DFT results

We ran DFT (r2SCAN) on GaAlAs2 (P-4m2) with Te on 3.12% of the As sites (6.8×10²⁰ cm⁻³) (ordered alloy, periodic array of neutral dopants, at the undoped r2SCAN lattice, no spin-orbit coupling) (remark: not checked against measurements) and found that its free-electron count per dopant is 1.
We ran LAK on r2SCAN geometries on Te-doped GaSb (F-43m, 6.25% of Sb sites substituted, 1.1×10²¹ cm⁻³) (periodically repeated neutral impurity, at the pure host's r2SCAN+rVV10 lattice constants, SOC not included) (remark: not checked against measurements) and found that its free-electron count per dopant is 1.
We ran TASK on r2SCAN geometries on wurtzite CdSe (P6₃mc) in which 2.78% of the Se sites hold I, a dopant density of 4.9×10²⁰ cm⁻³ (periodically repeated neutral impurity, at the pure host's r2SCAN+rVV10 lattice constants, SOC not included) (remark: not checked against measurements) and found that its free-electron count per dopant is 1.